Calculated properties

| Formula | Space group | System | Method | Remark | Result |
|---|---|---|---|---|---|
| MnGaGe | P4/nmm, no. 129 | (001) facet, 5.9 Å thin film | PBE | - | highest spin magnetic moment among all atomic sites 2.303 Bohr magnetons |
| TlInI2 | - | nanosheet | r2SCAN | doubtful | CBM depth below vacuum 2.53 eV |
| TiH2 | - | (101) film, about 8 Å thick, with F for the outermost H | PBE | - | separation of the outermost nuclei along the surface normal 7.477 Å; distance from a substituent to the closest unsubstituted atom of the slab 2.136 Å |
| Ti3WSi8 | C2, no. 5 | neutral O interstitial, 36 atoms/cell | r2SCAN+D3(BJ) | - | electronic density of states near the Fermi level (within about 0.4 eV) 0.346 states/eV per atom |
| gallium(II) sulfide | R-3m, no. 166 | C dopant on a Ga site, 7.14% C-doped | rev-vdW-DF2 | doubtful: the moment doesn't fit the electron count, so bands are partly filled on this k-mesh | cell spin magnetic moment 0.850 Bohr magnetons; highest spin magnetic moment among all atomic sites 0.132 Bohr magnetons |
| Co | - | (0001) film, about 14 Å thick, with Pd for the outermost Co | PBE | - | total magnetic moment per atom 1.28 μ_B/atom |
| LaGe2TaO8 | I-4m2 | - | r2SCAN+D3(BJ)-ATM | - | bulk modulus B 189 GPa |
| FeB-type lanthanum monosilicide | Pnma, no. 62 | As dopant on a Si site, substituted fraction x = 1/16 | PBEsol | - | a 8.344 Å; lattice parameter b 3.976 Å; cell length c 5.982 Å; average nearest-neighbor distance at the 2-coordinate dopant site 2.694 Å; volumetric strain based on volume per atom 0.198 % |